Simulation summary

(001)-oriented rock-salt ZrC surface, 9.3 Å thick by DFT-PBEsol → specific surface energy 1.84 J m-2; vs measured: ZrC (Fm-3m): mean surface energy 0.9 J/m²
Sc2SiGeO7 (Cm) by DFT-PBE (remark: doubtful) → orientationally averaged effective hole mass (harmonic average) 3.088 m₀
InGaScAlO6 (Cm) by TPSS → computed band gap 2.58 eV
Li4Ca4SbPAs2 (Fmm2) by PET-OMAD-S (machine-learned potential) → Debye temperature from elastic wave velocities 345.5 K
rutile ZnF2 (P42/mnm), (110) surface, 10.2 Å film by PBEsol+D3 → conduction band minimum below the vacuum level 4.57 eV
Mg2GeSiN4 (Pc) by DFT (LDA) → orientationally averaged effective hole mass (harmonic average) 1.581 m₀
HfSiC2 (Cmc2_1), neutral interstitial O atom, +1.5% biaxial strain in the (10-10) plane of the ordered structure, 32-atom supercell, referenced to the pure elements by DFT-PBEsol → defect formation enthalpy ΔHf -2.09 eV
Ba2SrTi3O9 (P-3m1) by LAK (remark: doubtful: it includes the strain energy of another functional's geometry) → ΔEf -3.46 eV per atom
3R-WS2 (R3m), nanosheet, 5 layers thick by optB88-vdW → cleavage energy 0.46 J m-2
In2Te2S, nanosheet by PET-OMAD-S (machine-learned potential) (remark: doubtful: the cell and its end members may not have kept one structure) → enthalpy of mixing from the two-dimensional end members In2S3 and In2Te3 of the same structure type 68.09 meV atom⁻¹
TaNbO5 (Pm), Br at the O position (next to 2 Ta), site fraction 1/20 by DFT-r2SCAN (remark: doubtful: it includes the strain energy of another functional's geometry) → ΔE_sub 4.41 eV
(10-10)-oriented Sc2InAl3N6 surface (P31m), 9.8 Å thick by DFT-PBEsol → IP 4.37 eV